Computed values

SiH₄ on the (321) surface of molybdenum precovered with 10.8 fluorine atoms per nm², 1.11 nm² cell; rev-vdW-DF2 (remark: the layer rearranges into a higher form than its reference, and a lower one may exist; an adsorbed state may be short-lived; it may split as it lands); shortest bond from adsorbate Si to surface Mo: 2.50 Å; shortest bond from adsorbate H to surface Mo: 1.82 Å; longest Si-H bond length within the adsorbate: 1.76 Å